{"formula": "Au3YO3", "sg": "P1, triclinic", "xc": "r²SCAN", "largest atom-resolved magnetic moment [μB]": 0.16, "μ0M [T]": 0.01, "Fermi-level spin polarization magnitude [%]": 7, "energy by which FM order is favored over the best competing order [meV per magnetic atom]": 23}
{"formula": "Ni2C", "sg": "P-3m1, trigonal", "xc": "r²SCAN", "remark": "the magnetic order is undecided", "net magnetization [Bohr magnetons per atom]": 0.5}
{"formula": "Ti2MnNiN4", "sg": "Pc, monoclinic", "xc": "r²SCAN", "theoretical density [g/cm^3]": 5.72, "E_coh [eV atom⁻¹]": 5.59}
{"formula": "NiAgPS4", "sg": "I4/mcm, tetragonal", "xc": "r2SCAN+rVV10", "V/N [Å3/atom]": 20}
{"formula": "Rh2Si2Se", "sg": "P-1, triclinic", "xc": "r2SCAN+rVV10", "net magnetization [Bohr magnetons per atom]": 0.0}
{"formula": "IrScB2", "sg": "Pnma, orthorhombic", "case": "spin polarization neglected", "xc": "r²SCAN", "theoretical density [g/cm^3]": 9.47, "E_coh [eV atom⁻¹]": 6.76, "electronic density of states at the Fermi level N(EF) [per eV per atom]": 0.116}
{"formula": "CuIrO3", "sg": "P2/m", "xc": "r²SCAN", "V/N [Å3/atom]": 11}
{"formula": "Bi2Sb2Se3 (10-17)", "sg": "R-3m, rhombohedral", "xc": "r2SCAN+rVV10", "E_vac − EF [eV]": 4.3}